Calculated properties

clean W(110) surface, reaction MeSH → SMe* + H* (by S-H scission; MeSH = methanethiol), at a gas pressure of 10 Pa, in a 1.13 nm² simulation cell by transition-state theory on rev-vdW-DF2//r2SCAN+rVV10 (remark: this method missed its lab check on sticking probabilities; an upper limit; no saddle was found) -> log10(net TOF / s⁻¹) at 150 °C, without competing reactions 4.6, log10(net TOF / s⁻¹) at 250 °C, without competing reactions 4.5, log10(net TOF / s⁻¹) at 350 °C, without competing reactions 4.5, log10(net TOF / s⁻¹) at 450 °C, without competing reactions 4.5
adsorbed MoOCl₄ on a fluorinated α-Al₂O₃ (0001) surface carrying 15.3 bridging F atoms per nm², associative (non-dissociative) adsorption at 0.73 nm⁻² by rev-vdW-DF2//r2SCAN+rVV10 (remark: not checked against measurements) -> adsorption energy (negative if bound) -0.38 eV
wurtzite Al₀.₉₁₇Ga₀.₀₈₃N, 180° domain wall, (101̄0) wall plane, inversion domain boundary of zigzag IDB* type, one randomly generated alloy arrangement with 216 sites by r2SCAN+rVV10 -> unit-cell parameter a in the single-domain state 3.109 Å, c-axis lattice constant of the single-domain state 4.993 Å
amorphous InGaZnO4 of low density (5.24 g/cm³), O atom (neighbours Ga at 1.88 Å (which has 5 O), Zn at 1.88 Å (3 O), In at 2.13 Å (5 O); 2.53 Å from the defect) at an O vacancy holding two H (charge +1; as two H on metals; the missing O was bonded to 2 Ga and 2 Zn; nearest metals Ga at 1.8 Å, Zn at 2.1 Å, Ga at 2.7 Å, Zn at 3.0 Å and Zn at 3.6 Å) by LAK on r2SCAN geometries (remark: a learned potential made the glass; the structure isn't a minimum in HSE06; this form is never the stable one in HSE06) -> ¹⁷O a_iso -44.0 MHz, ¹⁷O HFC tensor principal value of least magnitude -14.0 MHz, ¹⁷O hyperfine coupling A_yy (intermediate-magnitude principal value) -15.0 MHz, largest-magnitude principal component of the oxygen-17 hyperfine interaction -102 MHz